Within rev-vdW-DF2, H atom transfer from adsorbed Si3H8 to the Si-terminated C54-TiSi2(111) surface, leaving SiH3SiHSiH3* (remark: not checked against measurements) is found to have a reaction energy (each species adsorbed separately) of -0.36 eV.
Within rev-vdW-DF2, the reaction cyclo[CH2CH2CH2CHCHCH]* → chd* + H* on Ir(211) (chd: 1,3-cyclohexadiene) (remark: this method missed its lab check) is found to have an activation barrier from the adsorbed reactant of 0.37 eV.
SiH2(NHtBu)2 adsorbed on bare rutile SnO2(110) (0.58 intact molecules per nm²) was studied in r2SCAN+rVV10 (remark: at best metastable, as a reacted form is lower in r2SCAN+rVV10), where its net Bader charge on the adsorbate equals 0.30 e and its vacuum level shift on adsorption equals -1.16 eV.
Within r2SCAN+rVV10, initially bare GaN(10-10), after adsorbing 3.0 HF per nm² (0.99 nm² cell) is found to have a mean Bader charge (added H bonded to 1 N) of 0.41 e and a mean H-N bond length (added H bonded to 1 N) of 1.023 Å.
Within HSE06 on r2SCAN+rVV10 geometries, Sc substituting for Ga paired with O substituting for N at the 180° domain wall on (10-10) in wurtzite GaN (zigzag inversion domain boundary (IDB*), charge state q = +1, defect at fractional coordinates (0.333, 0.667, 0) and (0.333, 0.667, -0.5) of the non-polar parent cell, one defect per 99 Å² of wall, planar wall motion) (remark: not checked against measurements; uncorrected for its images' field, which can attract the wall) is found to have a barrier for the wall to step through the defect (easier direction) of 3.307 eV, a barrier for the wall to step through the defect (harder direction) of 3.383 eV, a highest overall climb for the wall to pass the defect (easier direction) of 3.473 eV and a highest overall climb for the wall to pass the defect (harder direction) of 3.723 eV.
The band of the rock of CH3 bonded to C (the 2nd highest in wavenumber of 4 such; 4 modes per cell) at the reacting site after the step O-H* + Mo(NtBu)2(NMe2)2 → O-Mo(NtBu)2(NMe2)* + HNMe2 on α-cristobalite SiO2(101) with 4.9 single silanols per nm² (1.6 nm² cell) was studied in PBEsol (remark: such values missed their lab check in r2SCAN+rVV10; the product may have lower forms), where its harmonic wavenumber (intensity-weighted mean) equals 997 cm-1.
Within HSE06 on r2SCAN geometries, 4H-SiC (P63mc) with In on 6.25% of the Si sites (3.0×10²¹ cm⁻³) (periodic array of neutral dopants, site beside 4 C (hexagonal), at the undoped r2SCAN lattice, site symmetry 3m, no spin-orbit coupling) (remark: not checked against measurements; another form is close in energy, and other methods may prefer it; its carriers are neither clearly free nor bound) is found to have a shift on doping of the fourth-lowest level into which the conduction band edge splits (minority spin) of 0.551 eV and a spectral weight of the fourth-lowest level into which the conduction band edge splits (minority spin) of 9 %.
Within B3LYP-D4/C-PCM, the intermediate in the aqueous oxidation of the Si-C bond of Si(OH)3-CH2SiH3 (a cluster model of SiC or SiCO) by peracetic acid (3 further explicit waters, etchant at 1 mol/L, multistep oxidation; at this point: adduct) is found to have a Si-C distance (bond to the leaving group) of 1.869 Å.
Within HSE06, Li_Zn-V_In in InGaZnO4 (IGZO) (space group P2/m) (cation-ordered model, 6-fold O-coordinated In site, mean neighbour distance 2.19 Å, spin moment 2 μB at charge -2 and 1 μB at charge -3) (remark: one charge is never the lowest (negative U); the pair isn't bound at some charges) is found to have a transition level above valence band (-2/-3) of 1.45 eV and a transition level below conduction band (-2/-3) of 1.57 eV.
Within r2SCAN, the Ag_Mo defect in Mo (molybdenum) (space group Im-3m) is found to have a relaxation volume (216-site supercell) of 1.2 Å³, a distance from the defect atom to the nearest Mo atom of 2.79 Å and a Bader charge of the Ag defect atom of -0.61 e.
Within LAK, PtIn (space group C2/m) (r2SCAN-optimized geometry with lattice parameters b < c < a) is found to have a product ρλ of resistivity and mean free path (constant mean free path, from the conductivity's mean over directions) of 15.8 ×10⁻¹⁶ Ω m².
substitutional F on one S site with an adjacent S vacancy on the opposite side of free-standing monolayer 2H-MoS2 was studied in HSE06, where its most stable charge with Fermi level in mid gap equals 0.00 e, its highest stable charge equals 1 e and its lowest stable charge equals -1 e.